[r²SCAN+SOC] Y3Au2Al (P4/mmm), neutral V(Al), relative to the pure elements, supercell of 24 atoms (remark: doubtful: it includes the strain energy of another functional's geometry): energy of formation = 1.4 eV
[MACE-MPA-0 (machine-learned potential)] Mg3HfZr12 (P4/mmm), neutral Hf(i), relative to the pure elements, supercell of 32 atoms: energy of formation = 3.9 eV
[DFT (PBEsol)] HfFeGe (I4/mmm), (001) surface, 13.1 Å film: net spin moment = 0.2 μ_B/atom
[AM05] Pb5Sn2Se7 (C2/m), I substituting for Se (site 4 of 4), 1 in 14 (remark: doubtful: it includes the strain energy of another functional's geometry): substitution energy = 0.6 eV
[PBEsol+D3(BJ)] CdHgZn3Te5 (Cm), (0 1 0)-oriented surface, 6.6 Å thick layer (remark: doubtful: it includes the strain energy of another functional's geometry): γ_surf = 0.6 J m-2
[HSE06 hybrid DFT] LaMoO4F (C2/m), P substituting for O (site 1 of 3), 1 in 16: calculated occupied-unoccupied gap = 1.607 eV, net magnetic moment of the simulation cell (spin only) = 1 μB, highest spin moment of any atom = 0.350 μB
[DFT (PBEsol)] Li2MnBr5 (Cm), Co(Mn), substitution level 1/4: substitution energy = 1.7 eV
[rev-vdW-DF2] Rh5CuAl6 (Immm), (0 0 1)-oriented surface, 12.8 Å thick layer (remark: doubtful: it includes the strain energy of another functional's geometry): γ_surf = 1.7 J m-2
[r2SCAN meta-GGA] CaMgSb (I4/mmm): average DOS within approximately ±0.4 eV of the Fermi level = 0.183 states/eV per atom
[r²SCAN+SOC] BaLaAu2Zn2 (P-3m1), Al(Zn), substitution level 1/8: average DOS within approximately ±0.4 eV of the Fermi level = 0.672 states/eV per atom
[SCAN+rVV10] Y4AsSe3 (Cmmm), I(Se) (site 1 of 2), substitution level 1/12: average DOS within approximately ±0.4 eV of the Fermi level = 0.410 states/eV per atom
[HSE06 hybrid DFT] TiSn3S4Te4 (Cm), I(Te) (site 1 of 3), substitution level 1/8 (remark: doubtful: it includes the strain energy of another functional's geometry): substitution energy = -0.6 eV
[r²SCAN+rVV10] Sn3PtS3Se5 (P3m1), Bi(Sn) (site 2 of 3), substitution level 1/9: cell parameter a = 3.764 angstrom, unit cell dimension c = 23.21 angstrom, average distance from the dopant site to its 6 nearest neighbors = 2.806 angstrom, ΔV_atom/V_atom = -0.345 %
[rev-vdW-DF2] ZrNiCuAl (F-43m), Au(Cu), substitution level 1/8: average DOS within approximately ±0.4 eV of the Fermi level = 0.472 states/eV per atom
[r2SCAN meta-GGA] TiCo2Al3 (P4/mmm), (1 1 0)-oriented surface, 7.9 Å thick layer: γ_surf = 2.0 J m-2
[HSE06+D3] YSiTe3 (P-31m), 2D slab, 2 ML: mean nearest-neighbour (NN) spacing = 2.588 angstrom, out-of-plane distance between the outermost atoms = 11.34 angstrom, avg. interlayer spacing = 7.471 angstrom